{"compound": "(0001)-oriented CoNi2Al4 surface", "space_group": "No. 166", "system": "t_film = 12.9 Å", "method": "rev-vdW-DF2", "remark": "doubtful: it includes the strain energy of another functional's geometry", "surface energy per unit area [J m-2]": 1.78}
{"compound": "V7Rh", "space_group": "I4/mmm", "system": "(100) surface, 10.4 Å film", "method": "SevenNet-0 (machine-learned potential)", "surface energy per unit area [J m-2]": 2.55}
{"compound": "(110)-oriented Y2AgSe surface", "space_group": "No. 63", "system": "t_film = 7.8 Å", "method": "r2SCAN", "surface energy per unit area [J m-2]": 1.20}
{"compound": "(11-20)-oriented Nb4GaC2P surface", "space_group": "No. 187", "system": "t_film = 4.8 Å", "method": "PET-OMAD-S (machine-learned potential)", "surface energy per unit area [J m-2]": 2.53}
{"compound": "(100)-oriented Sr2Pd surface", "space_group": "No. 140", "system": "t_film = 7.4 Å", "method": "SCAN+rVV10", "remark": "doubtful: it includes the strain energy of another functional's geometry", "surface energy per unit area [J m-2]": 0.40}
{"compound": "(110)-oriented ZnInSn surface", "space_group": "No. 216", "system": "t_film = 13.9 Å", "method": "PBEsol", "surface energy per unit area [J m-2]": 0.52}
{"compound": "TaNb2Mo5", "space_group": "I4/mmm", "system": "(100) surface, 6.7 Å film", "method": "PET-MAD-S 1.6 (machine-learned potential)", "surface energy per unit area [J m-2]": 2.82}
{"compound": "(100)-oriented TaNb7 surface", "space_group": "No. 139", "system": "t_film = 9.2 Å", "method": "HSE06", "remark": "doubtful: it includes the strain energy of another functional's geometry", "surface energy per unit area [J m-2]": 2.30}
{"compound": "(0001)-oriented Pd2SnSe3 surface", "space_group": "No. 164", "system": "t_film = 15.0 Å", "method": "r2SCAN", "surface energy per unit area [J m-2]": 0.28}
{"compound": "(110)-oriented Co5InAl4 surface", "space_group": "No. 123", "system": "t_film = 4.0 Å", "method": "BEEF-vdW", "remark": "doubtful: it includes the strain energy of another functional's geometry", "surface energy per unit area [J m-2]": 1.99}
{"compound": "(100)-oriented YRu2Ge2 surface", "space_group": "No. 139", "system": "t_film = 8.4 Å", "method": "PBEsol", "surface energy per unit area [J m-2]": 2.15}
{"compound": "(010)-oriented ZnInNO surface", "space_group": "No. 26", "system": "t_film = 5.8 Å", "method": "r2SCAN", "remark": "doubtful: the cells may differ in a second way, such as a distortion that only some of them made, so their differences needn't come from the stated change", "surface energy per unit area [J m-2]": 0.62}
{"compound": "(10-10)-oriented Hf2As surface", "space_group": "No. 189", "system": "t_film = 18.7 Å", "method": "LDA", "remark": "doubtful: it includes the strain energy of another functional's geometry", "surface energy per unit area [J m-2]": 1.70}
{"compound": "(100)-oriented SrRh2Zn2 surface", "space_group": "No. 139", "system": "t_film = 4.3 Å", "method": "r2SCAN", "surface energy per unit area [J m-2]": 1.14}
{"compound": "(001)-oriented Bi2SO6 surface", "space_group": "No. 15", "system": "t_film = 15.6 Å", "method": "PBEsol", "surface energy per unit area [J m-2]": 0.43}
{"compound": "(010)-oriented Ni3AgSn3 surface", "space_group": "No. 8", "system": "t_film = 8.2 Å", "method": "PET-OMat-S (machine-learned potential)", "surface energy per unit area [J m-2]": 0.93}
{"compound": "(110)-oriented RuSn surface", "space_group": "No. 221", "system": "t_film = 18.1 Å", "method": "vdW-DF3-opt1", "remark": "doubtful: it includes the strain energy of another functional's geometry", "surface energy per unit area [J m-2]": 1.21}
{"compound": "WPt5", "space_group": "R32", "system": "(10-10) surface, 6.9 Å film", "method": "r2SCAN", "surface energy per unit area [J m-2]": 2.20}
{"compound": "(110)-oriented Hf2Pd3Ag surface", "space_group": "No. 99", "system": "t_film = 9.7 Å", "method": "r2SCAN", "surface energy per unit area [J m-2]": 1.65}
{"compound": "(100)-oriented Ag2H2F5 surface", "space_group": "No. 71", "system": "t_film = 7.1 Å", "method": "HSE06", "remark": "doubtful: it includes the strain energy of another functional's geometry", "surface energy per unit area [J m-2]": 0.15}
{"compound": "(10-10)-oriented Al3AsSb2 surface", "space_group": "No. 186", "system": "t_film = 7.3 Å", "method": "PBEsol", "surface energy per unit area [J m-2]": 0.55}
{"compound": "(110)-oriented La5YAg4 surface", "space_group": "No. 123", "system": "t_film = 10.6 Å", "method": "PET-MAD-S 1.6 (machine-learned potential)", "surface energy per unit area [J m-2]": 0.80}
{"compound": "(10-11)-oriented Sc4HfAl2 surface", "space_group": "No. 166", "system": "t_film = 8.2 Å", "method": "PET-OMAD-S (machine-learned potential)", "surface energy per unit area [J m-2]": 1.51}
{"compound": "MoCuAl4", "space_group": "P4/mmm", "system": "(101) surface, 13.5 Å film", "method": "HSE06", "remark": "doubtful: it includes the strain energy of another functional's geometry", "surface energy per unit area [J m-2]": 0.81}
{"compound": "WRhPt", "space_group": "I4mm", "system": "(100) surface, 4.1 Å film", "method": "r2SCAN", "surface energy per unit area [J m-2]": 2.71}
{"compound": "(101)-oriented LaCr2P2 surface", "space_group": "No. 139", "system": "t_film = 10.7 Å", "method": "PET-OMat-S (machine-learned potential)", "surface energy per unit area [J m-2]": 1.38}
{"compound": "(001)-oriented YZn2Ge2 surface", "space_group": "No. 63", "system": "t_film = 7.9 Å", "method": "r2SCAN+SOC", "surface energy per unit area [J m-2]": 1.04}
{"compound": "(11-20)-oriented SrPdP surface", "space_group": "No. 194", "system": "t_film = 6.1 Å", "method": "BLYP", "remark": "doubtful: it includes the strain energy of another functional's geometry", "surface energy per unit area [J m-2]": 0.76}
{"compound": "Na3Sr2CaSb2Bi", "space_group": "Amm2", "system": "(010) surface, 13.9 Å film", "method": "vdW-DF2", "remark": "doubtful: it includes the strain energy of another functional's geometry", "surface energy per unit area [J m-2]": 0.61}
{"compound": "(101)-oriented ScAgAs2 surface", "space_group": "No. 129", "system": "t_film = 10.7 Å", "method": "HSE06", "remark": "doubtful: it includes the strain energy of another functional's geometry", "surface energy per unit area [J m-2]": 1.01}
{"compound": "(100)-oriented K2PtH4 surface", "space_group": "No. 136", "system": "t_film = 13.9 Å", "method": "PBEsol", "surface energy per unit area [J m-2]": 0.23}
{"compound": "(10-10)-oriented Ti2ZnN MAX phase surface", "system": "t_film = 5.2 Å", "method": "PBEsol", "surface energy per unit area [J m-2]": 2.22}